We ran r2SCAN meta-GGA on NbN (Fm-3m) (relaxed shear on the (110) plane in the [1-10] direction at a fixed hydrostatic pressure of −2 GPa, stress and strain measured from equilibrium at that pressure) (remark: in r2SCAN the structure is unstable, or nearly so, even before it's strained) and found that its length of the most stretched Nb–N bond at 17.5% shear strain is 2.474 Å and its length of the most stretched Nb–N bond at 21% shear strain is 2.537 Å.